First-principles data

Rh3In [I4/mmm, no. 139] (fixed Pd3In cell) was studied in r²SCAN, where its in-plane ρ0 × λ (⊥ c) equals 21.01 10⁻¹⁶ Ω m² and its out-of-plane (c-axis) ρλ product equals 28.90 10⁻¹⁶ Ω m².

Si4S7O [P1] (on the lattice of Ge4S7O) was studied in GGA-PBEsol, where its lowest optical phonon frequency at Γ (imaginary shown as negative) equals 49.91 1/cm.

Rb2Li2SiO4 [C2/m, no. 12] was studied in MACE-MPA-0 (machine-learned potential), where its lowest optical phonon frequency at Γ (imaginary shown as negative) equals -278.8 1/cm.

HfZrV2Ge2 [I4mm, no. 107] was studied in PET-OMAD-S (machine-learned potential), where its average volume per atom equals 16.3 Å^3/atom.

RbK2NbO4 [I-42m, no. 121] was studied in GGA-PBEsol, where its lattice constant a equals 5.923 Å, its c-axis length equals 9.970 Å, its calculated density equals 3.044 g/cc and its mean nearest-neighbour distance equals 2.169 Å.

Within GGA-PBEsol, Mg2SeTe [P4/mmm, no. 123] is found to have a me* of 0.23 m_0.

TaPd2Ga [P4/mmm] was studied in LDA (VWN), where its calculated band gap Eg equals 0.00 eV.

Within rev-vdW-DF2, InAu2Sb [Pm, no. 6] (-0.75% strain applied along the [010] axis) is found to have an average DOS within approximately ±0.2 eV of the Fermi level of 0.408 states/eV per atom, a mean Fermi speed of 8.702 10⁵ m/s, a total energy per atom referenced to zero strain of 0.152 meV atom⁻¹ and a uniaxial stress (+ tensile, − compressive) of -0.289 GPa.